Simulation summary

compound; space group; functional; result
La2MgTiO6; C2/m; r²SCAN; "effective mass of holes in the b direction 1.0 m_0; hole effective mass at 16 degrees from the direction perpendicular to the bc plane 3.0 m_0; hole eff. mass (16° from c) 5.8 m_0"
tetragonal Ga2Se2S; I4_1md; r²SCAN+rVV10; "effective hole mass parallel to the ab plane 0.45 m_0; c-axis hole effective mass 3.4 m_0"
monoclinic KCaTiCl6; C2/c; r²SCAN+U+rVV10; "effective mass of holes at 4° to the a-axis 7.5 m_0; hole effective mass at 4 degrees from the direction perpendicular to the ab plane 39 m_0; effective mass of holes in the b direction 46 m_0"
rhombohedral SrTiF6; R-3; r²SCAN; "effective hole mass parallel to the ab plane 31 m_0; c-axis hole effective mass 19 m_0"
2H-CuInO2; P63/mmc; r²SCAN; "effective hole mass parallel to the ab plane 2.3 m_0; c-axis hole effective mass 8.0 m_0"
trigonal MnV2O6; P-31m; r²SCAN+U; "effective hole mass parallel to the ab plane 3.4 m_0; c-axis hole effective mass 3.6 m_0"
NaPaAs2; R-3m; r²SCAN+rVV10; "effective hole mass parallel to the ab plane 0.96 m_0; c-axis hole effective mass 1.4 m_0"
monoclinic LiTlHgTe2; C2/m; r²SCAN+rVV10; "effective mass of holes in the b direction 0.25 m_0; hole eff. mass (11° from c) 0.76 m_0; hole effective mass at 11 degrees from the direction perpendicular to the bc plane 2.2 m_0"
Ca5V3O12F; P63/m; r²SCAN; "effective hole mass parallel to the ab plane 14 m_0; c-axis hole effective mass 10 m_0"
orthorhombic Nd2USe5; Pnma; r²SCAN+rVV10; "effective mass of holes in the b direction 0.71 m_0; c-axis hole effective mass 4.6 m_0"
trigonal K3TlMn2Br8; P-3m1; r²SCAN+U+rVV10; "effective hole mass parallel to the ab plane 3.2 m_0; c-axis hole effective mass 22 m_0"
trigonal FrPtIO6; P312; r²SCAN; "effective hole mass parallel to the ab plane 10 m_0; c-axis hole effective mass 29 m_0"